Relaxed structures from a DFT study of the reaction Si-O + H2S → Si-SH + H-O of one molecule with one Si-O bond in amorphous HfSiO4

They can include metastable forms, forms that only their symmetry keeps from distorting, and reference structures, such as a clean host or a free molecule. Many lattices were held, and may come from another functional. Learned potentials proposed many of the starting structures, and made any amorphous part.

A cell of the film with the gas or its products, at a minimum along the reaction's path (2 H, 18 Hf, 72 O, 1 S and 18 Si atoms), relaxed in r2SCAN+rVV10:
111
Lattice="11.2157 -0.1662 -0.1465 -0.1664 11.2739 -0.4924 -0.1392 -0.4889 11.7162" pbc="T T T"
O 2.604 9.486 -0.388
O 6.936 9.142 -0.153
Si 8.139 10.32 -0.207
Si 9.151 3.027 -0.11
O -0.03 6.531 -0.135
O 8.559 6.968 0.082
Si 2.266 2.151 0.219
O 1.179 3.318 0.206
Hf 6.193 7.235 0.33
O 7.637 3.404 0.369
O 5.66 5.05 0.433
O 9.547 10.107 0.526
Hf 0.18 4.844 0.817
O 7.659 0.376 0.93
O 0.848 8.561 1.026
O 4.699 8.013 1.213
O 9.97 2.796 1.292
Hf 2.97 9.013 1.511
Hf 5.879 0.658 1.737
Si 8.78 6.799 1.671
O 3.947 10.909 1.746
O 2.529 1.749 1.781
Hf 10.879 9.618 1.882
O 9.797 5.481 1.986
O 5.755 2.549 2.07
O 7.231 6.381 2.08
O 1.374 5.494 2.243
O 1.648 10.536 2.31
Hf 6.078 4.431 2.417
O 9.459 8.055 2.448
Si 2.851 0.554 2.791
O 2.446 7.849 3.044
Hf 10.035 2.08 3.181
O -0.038 0.738 3.447
O 4.497 4.785 3.42
Si 1.69 6.522 3.442
O 6.279 0.15 3.63
Si 10.287 5.363 3.585
O 10.686 3.856 3.851
O 10.932 9.559 3.907
O 7.311 4.35 4.018
O 8.501 1.362 4.067
O 0.127 6.748 4.054
H 8.14 5.538 4.229
O 2.845 1.008 4.313
O 9.003 6.097 4.272
O 2.43 5.798 4.667
Si 7.104 0.887 4.777
Si 3.965 5.353 4.83
Hf 9.823 8.156 4.79
O 8.054 8.926 4.935
Hf 1.313 -0.06 5.093
O 4.941 6.616 5.164
O 6.459 2.27 5.357
O 2.111 9.701 5.356
Si 7.267 3.656 5.511
O 5.525 9.127 5.802
O 8.827 3.495 5.94
O 3.934 4.277 6.026
Si 7.052 9.678 5.955
O 7.301 -0.029 6.102
Si 4.904 7.734 6.324
O 10.727 9.061 6.526
O 1.038 1.064 6.643
O 6.619 4.615 6.609
H 7.939 6.741 6.6
O 0.738 6.869 6.752
S 9.254 6.877 6.859
O 3.446 7.757 7.003
Hf 1.526 8.749 6.953
O -0.114 4.279 7.221
Si 9.576 3.602 7.378
O 7.49 9.391 7.521
Si 3.523 4.226 7.585
O 5.844 7.26 7.606
Si 0.701 5.604 7.728
O 9.419 2.123 8.004
O 3.101 2.782 8.016
O 2.321 5.305 7.958
O 1.798 10.471 8.054
Hf 9.486 9.08 8.299
Hf 1.913 1.239 8.38
O 8.807 4.641 8.387
Hf 6.708 5.487 8.367
O 4.657 4.997 8.492
O 10.201 -0.322 8.806
O 1.976 8.223 8.995
Hf 3.665 6.897 9.086
Si 10.137 1.233 9.158
O 0.111 5.932 9.195
O 7.897 7.053 9.216
O 3.882 0.639 9.278
Hf 6.506 8.552 9.306
O 4.542 8.967 9.267
O 0.419 1.994 9.397
O 10.377 7.994 9.734
Hf 2.915 10.131 9.723
O 8.1 9.797 9.877
Hf 9.467 5.858 10.018
O 7.106 4.641 10.141
O 5.504 6.787 10.116
O 5.748 2.411 10.247
O 9.235 1.372 10.538
Si 4.533 1.387 10.555
O 2.646 6.35 10.64
Hf 0.996 7.499 10.72
O 9.648 3.912 11.01
O 1.873 0.321 11.075
Si 6.377 3.619 11.105
O 3.473 2.352 11.32
O 4.85 0.099 11.519

A cell of the film after the reaction (2 H, 18 Hf, 72 O, 1 S and 18 Si atoms), relaxed in r2SCAN+rVV10:
111
Lattice="11.2157 -0.1662 -0.1465 -0.1664 11.2739 -0.4924 -0.1392 -0.4889 11.7162" pbc="T T T"
O 2.588 9.439 -0.425
O 6.992 9.078 -0.166
Si 8.09 10.345 -0.204
O 0.006 6.473 -0.135
O 8.565 6.899 0.033
Si 9.269 3.044 0.062
Si 2.306 2.166 0.301
O 1.187 3.306 0.327
O 5.775 5.034 0.346
Hf 6.205 7.205 0.308
O 9.606 10.187 0.299
O 7.698 3.393 0.379
O 7.6 0.325 1.023
Hf 0.223 4.858 0.967
O 4.679 8.045 1.067
O 0.974 8.431 1.084
O 10.023 3.004 1.514
Hf 2.995 9.046 1.493
Si 8.792 6.835 1.638
Hf 10.816 9.517 1.661
Hf 5.808 0.632 1.761
O 3.869 10.891 1.779
O 2.682 1.847 1.873
O 5.692 2.527 1.951
O 1.639 5.684 2.046
O 9.905 5.696 2.124
O 7.252 6.42 2.064
O 1.425 10.713 2.165
Hf 6.313 4.326 2.266
O 9.399 8.187 2.26
Si 2.786 0.565 2.818
O 2.794 7.939 3.129
O 8.024 3.954 3.296
Si 1.916 6.628 3.316
Hf 9.856 2.599 3.54
O 4.928 4.833 3.502
O 10.471 10.122 3.545
O 6.207 0.203 3.665
Si 10.43 5.822 3.744
O 0.153 1.635 3.88
O 0.431 7.095 3.854
H 8.076 4.639 4.001
O 8.565 1.23 4.094
O 10.756 4.322 4.118
O 2.846 0.801 4.395
O 2.531 5.662 4.464
O 9.389 6.696 4.549
Si 4.071 5.368 4.747
Si 7.129 0.92 4.753
Hf 10.083 8.567 4.812
Hf 1.013 0.212 4.977
O 4.816 6.786 5.105
O 8.226 9.117 5.07
O 6.487 2.386 5.202
H 6.267 6.003 5.284
O 1.01 9.519 5.263
S 7.426 5.526 5.796
O 5.592 9.202 5.771
O 4.149 4.372 6.011
Si 7.109 9.784 6
O 8.857 3.167 6.134
O 7.225 0.093 6.164
Si 7.207 3.396 6.208
Si 4.841 7.885 6.288
O 0.941 1.063 6.709
O 0.646 6.785 6.692
O 10.385 8.717 6.847
O 3.347 8.016 6.869
Hf 1.366 8.67 7.001
O 0 4.15 7.277
Si 9.695 3.529 7.515
Si 3.598 4.253 7.532
O 5.678 7.28 7.587
O 7.477 9.406 7.559
O 6.634 3.507 7.681
Si 0.736 5.55 7.705
O 2.389 5.356 7.833
O 3.125 2.803 7.881
O 1.807 10.451 7.999
O 8.996 4.822 8.241
Hf 1.976 1.249 8.334
Hf 6.73 5.45 8.349
O 9.51 2.189 8.387
O 4.668 5.034 8.491
Hf 9.422 9.094 8.55
O 10.27 -0.356 9.033
Hf 3.703 6.922 9.02
O 8.032 7.131 8.985
O 1.944 8.167 8.984
O 0.202 5.909 9.188
O 3.867 0.651 9.289
Hf 6.479 8.538 9.274
O 4.513 8.947 9.302
Si 10.282 1.201 9.423
O 0.587 1.911 9.526
Hf 2.877 10.14 9.734
O 10.397 7.92 9.856
O 7.937 9.908 9.879
Hf 9.518 5.83 10.024
O 5.638 6.734 10.037
O 7.294 4.62 10.095
O 5.791 2.378 10.265
Si 4.544 1.387 10.572
O 2.774 6.307 10.587
Hf 1.083 7.381 10.736
O 9.466 1.289 10.854
Si 6.503 3.596 11.025
O 9.728 3.879 11.055
O 1.928 0.27 11.245
O 3.47 2.361 11.302
O 4.832 0.07 11.508

A cell of the film with the gas or its products, at a minimum along the reaction's path (2 H, 18 Hf, 72 O, 1 S and 18 Si atoms), relaxed in r2SCAN+rVV10:
111
Lattice="11.572 0.3556 0.354 0.3579 11.0321 -0.2844 0.3497 -0.2862 11.2527" pbc="T T T"
Hf 0.667 9.67 -0.075
O 1.269 0.442 0.126
O 10.808 6.196 0.213
Si 7.28 7.143 0.178
Hf 3.458 0.688 0.342
O 8.269 11.183 0.28
O 5.362 1.167 0.392
O 10.291 9.353 0.464
O 4.041 9.863 0.621
Si 6.927 1.454 0.706
O 6.055 8.101 0.66
O 11.543 3.865 0.85
O 2.719 4.365 1.017
Si 9.473 10.613 1.175
Si 11.127 5.313 1.549
O 8.124 6.84 1.54
O 10.451 0.569 1.58
O 1.378 9.268 1.748
Hf 0.337 1.588 1.794
O 2.465 1.72 1.869
O 0.745 5.7 2.019
O 7.074 1.958 2.247
O 7.269 4.53 2.247
Si 2.235 5.153 2.314
O 9.845 5.149 2.463
Si 8.332 5.663 2.617
O 8.859 10.175 2.596
O 4.944 3.438 2.764
Si 6.542 3.304 2.993
O 3.255 6.228 2.98
Si 0.927 9.781 3.207
Hf 3.501 2.341 3.418
H 5.231 8.41 3.395
O 0.629 0.395 3.514
O 11.35 3.243 3.45
O 4.37 0.563 3.632
O 2.152 4.087 3.555
S 6.088 7.418 3.688
H 7.159 8.223 3.738
O 11.036 9.518 3.825
Si 9.53 10.04 4.075
O 8.271 5.985 4.213
O 6.841 3.335 4.571
Si 3.156 6.159 4.622
O 1.738 9.541 4.605
Hf 0.488 3.507 4.819
O 8.791 8.821 4.862
O 2.227 2.192 5.049
O 1.638 6.573 5.029
O 9.136 0.403 5.135
Si 4.601 0.357 5.222
O 3.923 7.505 5.214
O 6.319 10.585 5.347
O 3.989 5.048 5.498
O 3.66 10.71 5.593
O 4.741 1.98 5.715
O 10.802 5.324 5.767
Hf 1.304 0.481 5.934
Hf 8.751 5.422 5.992
O 11.354 2.304 6.184
Hf 2.542 8.59 6.258
O 8.766 3.463 6.394
Si 8.479 8.454 6.42
Hf 6.531 3.126 6.517
O 1.487 4.346 6.59
Hf 5.354 6.835 6.561
O 6.97 7.916 6.64
Hf 3.192 3.229 6.685
O 0.495 8.31 6.68
Hf 9.52 1.523 6.76
O 6.777 5.276 6.824
Si 7.107 10.857 6.755
O 7.326 1.323 6.915
O 9.447 7.207 6.86
Hf 11.954 6.586 6.988
O 11.3 11.127 7.003
O 8.408 9.938 7.108
O 4.347 8.694 7.436
O 1.913 10.207 7.352
O 2.306 1.619 7.486
O 2.29 6.905 7.539
O 4.868 3.577 7.69
O 6.015 10.78 7.928
Si 11.673 9.94 8.104
O 4.72 6.226 8.385
Si 4.966 9.722 8.543
O 7.294 3.38 8.648
O 9.256 1.631 8.733
O 10.513 9.007 8.827
O 11.366 6.069 8.871
Hf 1.67 0.708 9.23
O 0.403 2.174 9.187
Hf 5.971 4.812 9.163
O 3.865 10.643 9.335
Hf 2.804 6.51 9.399
Si 8.526 2.781 9.567
O 12.146 10.618 9.607
O 5.694 8.841 9.678
O 2.2 4.584 9.811
O 9.562 3.991 9.894
Hf 11.472 4.309 10.053
O 1.272 7.684 10.12
Hf 10.599 7.593 10.165
O 3.006 2.07 10.404
O 4.725 4.05 10.398
O 8.689 7.529 10.418
O 7.009 5.63 10.595
Si 3.232 3.635 10.724
O 3.971 7.209 10.822
O 7.852 2.283 10.95
Si 5.102 8.334 11.123

A cell of the film with the gas or its products, at a minimum along the reaction's path (2 H, 18 Hf, 72 O, 1 S and 18 Si atoms), relaxed in r2SCAN+rVV10:
111
Lattice="11.572 0.3556 0.354 0.3579 11.0321 -0.2844 0.3497 -0.2862 11.2527" pbc="T T T"
Hf 0.653 9.677 -0.131
O 1.259 0.443 0.1
O 10.774 6.239 0.192
Si 7.305 7.058 0.191
Hf 3.461 0.699 0.323
O 8.213 11.143 0.288
O 5.356 1.238 0.363
O 10.277 9.363 0.389
O 6.034 7.989 0.507
O 4.143 9.904 0.626
Si 6.926 1.457 0.714
O 11.479 3.93 0.881
O 2.719 4.284 1.057
Si 9.463 10.602 1.141
O 10.434 0.575 1.52
Si 11.118 5.412 1.554
O 8.003 6.884 1.653
O 1.352 9.257 1.691
Hf 0.312 1.585 1.771
O 2.438 1.717 1.836
O 0.807 5.794 1.929
O 7.058 1.932 2.265
O 7.426 4.465 2.308
Si 2.251 5.189 2.291
H 6.394 9.53 2.525
O 9.908 5.385 2.584
O 8.895 10.171 2.577
Si 8.331 5.723 2.711
O 5.005 3.526 2.782
O 3.357 6.2 2.913
Si 6.592 3.293 3.032
S 5.463 8.841 3.202
Si 0.92 9.755 3.16
Hf 3.486 2.455 3.322
O 11.333 3.238 3.442
O 0.601 0.374 3.47
O 4.428 0.76 3.605
O 2.117 4.159 3.562
O 11.044 9.484 3.827
H 6.362 8.406 4.091
Si 9.53 10.005 4.069
O 8.134 6.011 4.293
O 1.781 9.521 4.531
O 6.866 3.286 4.619
Si 3.33 6.179 4.551
Hf 0.488 3.489 4.804
O 8.771 8.789 4.82
O 2.269 2.186 4.985
O 1.834 6.654 5.006
O 9.139 0.362 5.148
O 4.17 7.478 5.14
Si 4.644 0.358 5.156
O 6.376 10.656 5.328
O 4.091 5.045 5.484
O 3.694 10.696 5.511
O 4.793 1.941 5.816
O 10.853 5.363 5.777
Hf 1.343 0.448 5.866
Hf 8.751 5.397 6.02
Hf 2.667 8.572 6.143
O 11.397 2.281 6.177
O 6.793 7.804 6.319
Si 8.313 8.372 6.318
O 8.808 3.427 6.428
O 1.573 4.325 6.521
Hf 6.563 3.073 6.569
Hf 0.581 6.157 6.609
Hf 3.26 3.163 6.665
Hf 5.264 6.667 6.715
O 0.644 8.227 6.691
Hf 9.562 1.489 6.757
Si 7.088 10.854 6.767
O 6.803 5.216 6.936
O 9.238 7.164 6.899
O 11.347 11.062 6.919
O 7.398 1.282 6.977
O 8.25 9.788 7.126
O 1.965 10.171 7.275
O 2.313 1.595 7.444
O 4.359 8.673 7.432
O 2.52 6.817 7.473
O 4.873 3.602 7.726
O 5.946 10.835 7.899
Si 11.753 9.896 8.031
Si 4.946 9.734 8.517
O 4.815 6.219 8.612
O 9.345 1.576 8.743
O 7.308 3.261 8.686
O 10.546 9.002 8.73
O 11.469 6.066 8.837
Hf 1.684 0.698 9.188
O 0.456 2.2 9.214
Hf 6.041 4.72 9.259
O 3.838 10.623 9.334
Hf 2.811 6.521 9.415
O 12.183 10.605 9.536
Si 8.592 2.719 9.571
O 5.692 8.863 9.641
O 9.596 3.972 9.833
O 2.236 4.597 9.86
O 1.247 7.695 10.038
Hf 11.486 4.324 10.072
Hf 10.607 7.603 10.078
O 3.016 2.062 10.371
O 8.72 7.434 10.43
O 4.768 3.992 10.486
Si 3.253 3.613 10.744
O 7.142 5.451 10.683
O 3.872 7.314 10.851
O 7.957 2.252 10.984
Si 5.099 8.347 11.083

A cell of the film with the gas or its products, at a minimum along the reaction's path (2 H, 18 Hf, 72 O, 1 S and 18 Si atoms), relaxed in r2SCAN+rVV10:
111
Lattice="11.572 0.3556 0.354 0.3579 11.0321 -0.2844 0.3497 -0.2862 11.2527" pbc="T T T"
Hf 0.655 9.656 -0.07
O 1.257 0.422 0.13
Si 7.355 7.135 0.222
Hf 3.479 0.751 0.344
O 5.376 1.279 0.314
O 8.235 11.176 0.251
O 10.276 9.333 0.382
O 6.217 8.226 0.564
Si 6.942 1.483 0.692
O 4.169 9.983 0.705
O 11.498 3.795 0.766
O 2.571 4.389 1.041
Si 9.457 10.586 1.111
O 10.433 0.549 1.511
Si 11.006 5.217 1.464
O 8.12 6.894 1.641
Hf 0.285 1.582 1.754
O 2.405 1.754 1.829
O 1.338 9.258 1.761
O 0.511 5.6 2.068
O 7.041 1.944 2.25
O 7.202 4.513 2.247
O 9.695 4.961 2.298
Si 2.036 5.172 2.334
O 8.891 10.165 2.546
Si 8.275 5.63 2.626
O 4.912 3.427 2.781
O 2.911 6.403 2.801
Si 6.51 3.289 3.008
S 5.434 6.89 3.009
Si 0.89 9.779 3.224
Hf 3.412 2.394 3.368
O 11.343 3.246 3.442
O 0.558 0.395 3.479
O 4.286 0.63 3.639
O 2.122 4.116 3.58
H 6.373 7.222 3.915
O 11.021 9.478 3.877
Si 9.493 9.996 4.046
O 8.329 5.932 4.22
Si 3.675 6.532 4.274
O 6.831 3.305 4.584
O 1.729 9.613 4.629
Hf 0.489 3.484 4.804
H 5.031 8.458 4.787
O 8.687 8.797 4.77
O 9.107 0.358 5.123
O 2.226 2.163 5.051
O 2.156 6.906 5.089
Si 4.57 0.398 5.204
O 4.293 7.957 5.187
O 6.281 10.602 5.277
O 4.248 5.422 5.423
O 3.67 10.708 5.625
O 4.765 1.983 5.774
O 10.966 5.441 5.778
Hf 1.279 0.474 5.928
Hf 8.849 5.428 5.998
O 11.359 2.301 6.216
O 6.685 7.859 6.259
Si 8.214 8.39 6.266
Hf 2.68 8.689 6.294
O 8.813 3.442 6.416
Hf 6.596 3.165 6.54
O 1.679 4.345 6.476
Hf 0.816 6.195 6.544
Hf 9.516 1.476 6.736
Hf 3.263 3.122 6.723
Si 7.034 10.88 6.705
Hf 5.258 6.606 6.786
O 0.691 8.239 6.841
O 7.34 1.31 6.881
O 6.874 5.274 6.884
O 9.138 7.207 6.869
O 11.282 11.043 6.935
O 8.186 9.813 7.072
O 1.905 10.275 7.352
O 2.377 1.609 7.528
O 2.668 6.827 7.538
O 4.322 8.717 7.611
O 4.898 3.721 7.675
O 5.907 10.916 7.852
Si 11.682 9.922 8.095
Si 4.974 9.826 8.587
O 9.28 1.55 8.72
O 7.296 3.282 8.684
O 11.526 6.098 8.744
O 4.919 6.225 8.715
O 10.47 9.025 8.752
O 0.409 2.196 9.069
Hf 1.64 0.711 9.261
Hf 6.04 4.692 9.383
O 3.853 10.713 9.381
Si 8.594 2.731 9.547
Hf 2.92 6.581 9.492
O 12.131 10.604 9.6
O 9.608 3.989 9.745
O 5.785 9.039 9.722
O 2.268 4.644 9.807
Hf 11.51 4.341 9.94
Hf 10.651 7.583 10.041
O 1.297 7.691 10.077
O 2.923 2.101 10.414
O 8.777 7.365 10.386
O 4.737 3.932 10.552
Si 3.189 3.646 10.772
O 7.052 5.543 10.792
O 4.021 7.397 10.894
O 7.98 2.305 10.985
Si 5.213 8.475 11.159
O 11.151 5.859 11.384

A cell of the film after the reaction (2 H, 18 Hf, 72 O, 1 S and 18 Si atoms), relaxed in r2SCAN+rVV10:
111
Lattice="11.572 0.3556 0.354 0.3579 11.0321 -0.2844 0.3497 -0.2862 11.2527" pbc="T T T"
Hf 0.701 9.638 -0.052
Si 4.852 8.779 -0.01
O 1.309 0.411 0.135
Hf 3.546 0.882 0.342
Si 7.361 7.205 0.346
O 5.44 1.432 0.449
O 10.298 9.361 0.403
O 7.892 0.254 0.622
O 11.477 3.741 0.697
O 6.157 8.219 0.735
O 4.173 10.074 0.699
Si 7.012 1.627 0.817
O 2.533 4.417 0.901
Si 9.484 10.622 1.123
Si 10.919 5.128 1.398
O 10.473 0.558 1.515
Hf 0.285 1.611 1.706
O 2.404 1.819 1.787
O 8.123 6.98 1.772
O 1.427 9.253 1.789
O 9.495 4.795 2.01
O 0.405 5.486 2.054
Si 1.965 5.084 2.227
O 7.124 2.162 2.358
O 6.931 4.806 2.491
H 3.675 8.767 2.54
O 2.915 6.299 2.608
O 8.896 10.215 2.552
Si 8.286 5.643 2.654
O 4.856 3.417 2.877
Si 6.444 3.423 3.145
Si 0.942 9.832 3.223
O 0.638 0.44 3.43
Hf 3.366 2.344 3.374
O 11.256 3.241 3.4
O 2.062 4.055 3.497
S 4.546 8.43 3.511
O 4.273 0.621 3.724
O 11.057 9.554 3.818
Si 9.523 10.011 4.031
Si 3.448 6.703 4.076
O 8.647 5.778 4.21
O 6.74 3.416 4.735
O 8.785 8.747 4.697
O 1.697 9.663 4.679
Hf 0.455 3.415 4.773
O 4.386 5.684 4.932
O 2.118 7.058 4.988
O 2.254 2.132 5.08
O 9.073 0.326 5.177
O 6.304 10.474 5.228
Si 4.582 0.309 5.27
H 5.393 8.637 5.705
O 3.689 10.632 5.723
O 10.963 5.291 5.844
Hf 1.272 0.447 5.981
O 4.813 1.834 5.964
O 7.143 7.142 5.969
Hf 8.854 5.385 6.076
Si 8.397 8.171 6.146
O 11.349 2.236 6.218
O 4.812 8.112 6.283
Hf 2.784 8.674 6.33
O 1.709 4.329 6.353
O 8.787 3.306 6.452
Hf 0.788 6.174 6.564
Hf 5.429 6.168 6.608
Hf 6.654 2.987 6.668
Hf 3.232 3.079 6.708
Si 6.992 10.638 6.706
Hf 9.519 1.394 6.811
O 9.523 7.185 6.78
O 7.311 1.075 7.033
O 0.825 8.211 6.962
O 11.26 10.967 6.963
O 8.046 9.476 7.05
O 7.103 5.063 7.247
O 4.905 4.043 7.289
O 2.701 6.597 7.352
O 1.885 10.315 7.365
O 2.393 1.61 7.574
O 5.734 10.499 7.689
Si 11.742 9.899 8.14
O 3.592 8.705 8.386
O 5.06 6.335 8.599
O 11.481 6.099 8.709
Si 4.804 9.737 8.748
O 9.26 1.501 8.798
O 7.147 3.096 8.836
O 10.504 9.014 8.775
O 0.384 2.178 9.027
Hf 1.649 0.728 9.302
Hf 3.038 6.799 9.329
Hf 6.189 4.839 9.37
Si 8.58 2.708 9.592
O 9.573 4.01 9.604
O 12.163 10.593 9.643
O 3.641 -0.049 9.694
O 2.24 4.746 9.654
O 5.785 9.04 9.806
Hf 11.503 4.342 9.87
Hf 10.657 7.588 10.075
O 1.287 7.674 10.085
O 4.699 4.058 10.304
O 2.895 2.188 10.387
O 8.768 7.459 10.507
Si 3.159 3.763 10.61
O 7.09 5.594 10.895
O 4.047 7.396 10.941
O 8.111 2.413 11.117
O 11.122 5.814 11.338

A cell of the film with the gas or its products, at a minimum along the reaction's path (2 H, 18 Hf, 72 O, 1 S and 18 Si atoms), relaxed in r2SCAN+rVV10:
111
Lattice="11.572 0.3556 0.354 0.3579 11.0321 -0.2844 0.3497 -0.2862 11.2527" pbc="T T T"
Hf 0.69 9.768 -0.12
O 1.295 0.534 0.101
O 10.829 6.312 0.201
Si 7.347 7.179 0.163
Hf 3.499 0.783 0.322
O 8.264 11.258 0.295
O 5.394 1.315 0.386
O 10.311 9.453 0.399
O 6.089 8.122 0.541
O 4.129 9.977 0.603
Si 6.963 1.562 0.719
O 11.526 3.99 0.87
O 2.735 4.402 1.032
Si 9.504 10.698 1.147
O 10.477 0.664 1.53
Si 11.138 5.458 1.56
O 8.119 6.982 1.582
O 1.396 9.348 1.698
Hf 0.355 1.678 1.769
O 2.481 1.807 1.835
O 0.803 5.827 1.989
O 7.112 2.073 2.257
O 7.34 4.645 2.291
Si 2.274 5.248 2.304
O 9.889 5.375 2.536
O 8.931 10.264 2.581
Si 8.343 5.832 2.682
H 6.87 9.135 2.677
O 5.001 3.574 2.793
O 3.364 6.279 2.922
Si 6.598 3.418 3.022
S 5.817 8.487 3.189
Si 0.967 9.853 3.165
Hf 3.523 2.471 3.356
O 11.368 3.325 3.443
O 0.65 0.47 3.475
O 4.434 0.741 3.612
O 2.172 4.199 3.559
O 11.088 9.586 3.824
Si 9.575 10.101 4.071
O 8.213 6.121 4.272
H 6.168 8.807 4.431
O 1.815 9.618 4.543
O 6.9 3.416 4.603
Si 3.352 6.272 4.559
Hf 0.525 3.573 4.803
O 8.825 8.886 4.829
O 2.291 2.259 5.008
O 1.853 6.734 5.014
O 9.178 0.462 5.141
O 4.179 7.58 5.148
Si 4.66 0.453 5.183
O 6.387 10.722 5.329
O 4.121 5.148 5.496
O 3.729 10.771 5.547
O 4.813 2.049 5.765
O 10.888 5.445 5.768
Hf 1.365 0.535 5.885
Hf 8.795 5.492 5.999
O 11.425 2.37 6.181
Hf 2.684 8.657 6.159
Si 8.38 8.472 6.33
O 8.838 3.519 6.414
O 6.853 7.925 6.383
Hf 6.601 3.18 6.55
O 1.599 4.417 6.529
Hf 0.589 6.257 6.612
Hf 3.28 3.261 6.67
Hf 5.314 6.773 6.697
O 0.651 8.327 6.676
Hf 9.589 1.583 6.755
Si 7.129 10.938 6.761
O 7.412 1.377 6.95
O 6.839 5.317 6.91
O 9.306 7.254 6.889
O 11.374 11.16 6.933
O 8.323 9.905 7.115
O 1.986 10.255 7.292
O 4.387 8.754 7.439
O 2.357 1.681 7.453
O 2.511 6.923 7.488
O 4.914 3.671 7.713
O 5.998 10.902 7.902
Si 11.781 9.988 8.041
Si 4.985 9.813 8.521
O 4.827 6.288 8.571
O 9.359 1.668 8.739
O 7.349 3.374 8.667
O 10.587 9.082 8.747
O 11.493 6.155 8.843
Hf 1.716 0.785 9.197
O 0.483 2.284 9.193
Hf 6.061 4.81 9.243
O 3.882 10.719 9.325
Hf 2.844 6.604 9.416
O 12.208 10.696 9.549
Si 8.617 2.819 9.565
O 5.722 8.934 9.645
O 9.63 4.062 9.841
O 2.274 4.674 9.83
Hf 11.524 4.407 10.066
Hf 10.647 7.686 10.095
O 1.295 7.783 10.06
O 3.044 2.147 10.374
O 8.745 7.554 10.385
O 4.805 4.062 10.474
Si 3.285 3.699 10.734
O 7.143 5.592 10.653
O 3.947 7.347 10.854
O 7.962 2.357 10.969
Si 5.131 8.428 11.092

A cell of the film with the gas or its products, at a minimum along the reaction's path (2 H, 18 Hf, 72 O, 1 S and 18 Si atoms), relaxed in r2SCAN+rVV10:
111
Lattice="11.572 0.3556 0.354 0.3579 11.0321 -0.2844 0.3497 -0.2862 11.2527" pbc="T T T"
Hf 0.706 9.798 -0.18
O 1.336 0.545 0.058
O 5.351 1.291 0.133
O 10.77 6.387 0.194
O 7.88 0.261 0.339
Hf 3.46 0.774 0.279
Si 7.223 7.162 0.251
O 10.307 9.586 0.363
Si 6.883 1.548 0.572
O 4.077 9.981 0.631
O 5.968 8.109 0.677
O 11.461 4.089 0.867
Si 9.579 10.989 0.89
O 10.549 0.923 1.036
O 2.702 4.36 1.023
Si 11.123 5.571 1.559
Hf 0.33 1.76 1.664
O 7.787 6.651 1.666
O 1.274 9.329 1.668
O 2.472 1.814 1.813
O 0.839 5.906 1.926
O 6.881 1.866 2.159
Si 2.271 5.258 2.273
H 7.219 9.717 2.443
O 9.267 11.142 2.437
O 7.63 4.259 2.455
O 9.941 5.59 2.619
O 5.015 3.571 2.821
Si 8.334 5.657 2.788
O 3.383 6.276 2.877
Si 6.588 3.188 3.047
Si 0.743 9.868 3.092
O 0.413 0.482 3.297
Hf 3.486 2.488 3.346
O 11.333 3.387 3.386
O 2.132 4.231 3.547
S 7.716 8.988 3.457
O 4.381 0.735 3.615
O 10.85 9.582 3.681
Si 9.358 10.272 3.814
O 8.151 5.97 4.375
Si 3.342 6.312 4.512
O 1.592 9.678 4.492
O 6.812 3.065 4.632
Hf 0.428 3.601 4.764
O 2.177 2.251 4.953
O 1.842 6.785 4.973
O 4.186 7.638 5.047
H 9.897 7.894 4.998
Si 4.556 0.42 5.19
O 8.984 0.332 5.277
O 6.233 10.662 5.399
O 4.083 5.192 5.477
O 9.441 8.579 5.503
O 3.591 10.716 5.462
O 4.674 2 5.794
O 10.803 5.514 5.803
Hf 1.236 0.545 5.859
O 11.295 2.378 6.11
Hf 2.635 8.693 6.063
Hf 8.695 5.434 6.168
O 8.731 3.48 6.435
O 6.899 7.807 6.389
O 1.54 4.419 6.486
Hf 6.488 3.09 6.576
Hf 3.192 3.246 6.649
Hf 0.602 6.258 6.63
Hf 5.248 6.795 6.652
O 0.604 8.324 6.652
Hf 9.485 1.54 6.768
Si 8.409 8.3 6.75
Si 7.024 10.867 6.801
O 6.684 5.225 6.897
O 7.315 1.309 7.027
O 10.961 0.155 7.22
O 8.18 9.826 7.248
O 1.926 10.247 7.237
O 2.248 1.672 7.406
O 2.495 6.947 7.439
O 4.359 8.75 7.385
O 9.057 6.983 7.473
O 4.794 3.615 7.731
Si 11.738 9.985 8.008
O 5.904 10.887 7.956
O 4.741 6.297 8.523
Si 4.914 9.762 8.535
O 7.281 3.369 8.666
O 10.508 9.104 8.703
O 9.309 1.691 8.755
O 11.527 6.196 8.866
Hf 1.665 0.793 9.169
O 0.457 2.317 9.232
Hf 5.988 4.827 9.18
O 3.782 10.645 9.316
Hf 2.78 6.614 9.384
O 12.176 10.698 9.499
Si 8.572 2.864 9.557
O 5.648 8.88 9.671
O 9.587 4.118 9.78
O 2.234 4.685 9.828
O 1.231 7.807 10.001
Hf 11.481 4.449 10.074
Hf 10.57 7.739 10.106
O 3.029 2.156 10.322
O 4.773 4.105 10.475
O 7.051 5.718 10.52
Si 3.262 3.704 10.709
O 8.724 7.628 10.661
O 3.854 7.352 10.854
O 7.933 2.458 10.991
Si 5.055 8.409 11.136
